Computed values

BaAg2Zn2 (I4/mmm) was studied in PET-MAD-S 1.6 (machine-learned potential) (remark: without LO-TO splitting), where its maximum zone-center phonon frequency (no LO-TO splitting) equals 149 cm^-1.
cesium thorium iodide (Cs₂ThI₆) (#164) was studied in PET-MAD-S 1.6+D3(BJ) (machine-learned potential) (remark: without LO-TO splitting), where its maximum zone-center phonon frequency (no LO-TO splitting) equals 147 cm^-1.
LaYFe2CGe2 (Cm) was studied in PET-OMat-S (machine-learned potential) (remark: without LO-TO splitting), where its maximum zone-center phonon frequency (no LO-TO splitting) equals 842 cm^-1.
Within PBEsol, calcium silver copper silicide (CaAgCuSi₂) (#119) (remark: without LO-TO splitting) is found to have a maximum zone-center phonon frequency (no LO-TO splitting) of 441 cm^-1.
Sc3RuCo2Sn3 (P-62m) was studied in PBEsol (remark: without LO-TO splitting), where its maximum zone-center phonon frequency (no LO-TO splitting) equals 270 cm^-1.
Within PBEsol, calcium platinum oxide (Ca₂PtO₄) (#55) (remark: without LO-TO splitting) is found to have a maximum zone-center phonon frequency (no LO-TO splitting) of 591 cm^-1.
cesium beryllium bromide (CsBeBr₃) (#36) was studied in PBEsol (remark: without LO-TO splitting), where its maximum zone-center phonon frequency (no LO-TO splitting) equals 546 cm^-1.
Within PET-MAD-S 1.6+D3(BJ) (machine-learned potential), Pd3V2S8 (P-3m1) (remark: doubtful: it relaxed to a cell whose proportions differ from the given one's by over 8%; without LO-TO splitting) is found to have a maximum zone-center phonon frequency (no LO-TO splitting) of 532 cm^-1.
Within Stillinger-Weber (force field), Cd4HgS4Te (Imm2) (remark: without LO-TO splitting) is found to have a maximum zone-center phonon frequency (no LO-TO splitting) of 376 cm^-1.
Ti₄CoSn intermetallic (#124) was studied in PBEsol (remark: without LO-TO splitting), where its maximum zone-center phonon frequency (no LO-TO splitting) equals 315 cm^-1.
cerium titanium oxide (CeTi₂O₆) (#162) was studied in MACE-MPA-0 (machine-learned potential) (remark: without LO-TO splitting), where its maximum zone-center phonon frequency (no LO-TO splitting) equals 667 cm^-1.
Zr₂Sn intermetallic (#139) was studied in PBEsol (remark: without LO-TO splitting), where its maximum zone-center phonon frequency (no LO-TO splitting) equals 197 cm^-1.
Ca₄PtAu intermetallic (#123) was studied in PBEsol (remark: without LO-TO splitting), where its maximum zone-center phonon frequency (no LO-TO splitting) equals 215 cm^-1.
Sc₃Pd₂ intermetallic (#123) was studied in SevenNet-0 (machine-learned potential) (remark: without LO-TO splitting), where its maximum zone-center phonon frequency (no LO-TO splitting) equals 184 cm^-1.
gallium bismuth telluride (GaBiTe₂) (#166) was studied in PBEsol (remark: without LO-TO splitting), where its maximum zone-center phonon frequency (no LO-TO splitting) equals 118 cm^-1.
Ga₃Al₂P₄Sb (#44) was studied in PET-OMat-S (machine-learned potential) (remark: without LO-TO splitting), where its maximum zone-center phonon frequency (no LO-TO splitting) equals 427 cm^-1.
MnFe₂PdNi₂ intermetallic (#99) was studied in MACE-MPA-0 (machine-learned potential) (remark: without LO-TO splitting), where its maximum zone-center phonon frequency (no LO-TO splitting) equals 234 cm^-1.
ZrPdIn2 (P4/mmm) was studied in PBEsol (remark: without LO-TO splitting), where its maximum zone-center phonon frequency (no LO-TO splitting) equals 182 cm^-1.
Co₂Ni intermetallic (#139) was studied in MEAM (force field) (remark: without LO-TO splitting), where its maximum zone-center phonon frequency (no LO-TO splitting) equals 280 cm^-1.
cobalt platinum nickel silicide (CoPtNi₂Si₅) (#156) was studied in PBEsol (remark: without LO-TO splitting), where its maximum zone-center phonon frequency (no LO-TO splitting) equals 411 cm^-1.
Within PET-MAD-S 1.6 (machine-learned potential), Mg₄Au₂Sn intermetallic (#166) (remark: without LO-TO splitting) is found to have a maximum zone-center phonon frequency (no LO-TO splitting) of 273 cm^-1.
Within PBEsol, calcium bismuth oxide (CaBi₂O₄) (#43) (remark: without LO-TO splitting) is found to have a maximum zone-center phonon frequency (no LO-TO splitting) of 524 cm^-1.
Within MEAM (force field), MnFe₃ intermetallic (#139) (remark: without LO-TO splitting) is found to have a maximum zone-center phonon frequency (no LO-TO splitting) of 223 cm^-1.
TiSiO₄ (#113) was studied in SevenNet-0 (machine-learned potential) (remark: without LO-TO splitting), where its maximum zone-center phonon frequency (no LO-TO splitting) equals 852 cm^-1.
Within PBEsol, niobium carbide (Nb₃C₂) (#167) (remark: without LO-TO splitting) is found to have a maximum zone-center phonon frequency (no LO-TO splitting) of 672 cm^-1.
Rh8Ni (I4/mmm) was studied in MACE-MPA-0 (machine-learned potential) (remark: without LO-TO splitting), where its maximum zone-center phonon frequency (no LO-TO splitting) equals 206 cm^-1.
Nb₃Al₂ intermetallic (#127) was studied in PBEsol (remark: without LO-TO splitting), where its maximum zone-center phonon frequency (no LO-TO splitting) equals 476 cm^-1.
PdTl2Cl6 (Fm-3m) was studied in PBEsol (remark: without LO-TO splitting), where its maximum zone-center phonon frequency (no LO-TO splitting) equals 345 cm^-1.
Rh₃BSn (#127) was studied in SevenNet-0 (machine-learned potential) (remark: without LO-TO splitting), where its maximum zone-center phonon frequency (no LO-TO splitting) equals 473 cm^-1.
Ca₂Ag₃In₂ intermetallic (#12) was studied in PET-OMAD-S (machine-learned potential) (remark: without LO-TO splitting), where its maximum zone-center phonon frequency (no LO-TO splitting) equals 180 cm^-1.
MgV₂O₂F₈ (#12) was studied in MACE-MPA-0+D3(BJ) (machine-learned potential) (remark: without LO-TO splitting), where its maximum zone-center phonon frequency (no LO-TO splitting) equals 1056 cm^-1.
Within PBEsol, silver mercury aluminum sulfide (AgHg₂AlS₄) (#121) (remark: without LO-TO splitting) is found to have a maximum zone-center phonon frequency (no LO-TO splitting) of 415 cm^-1.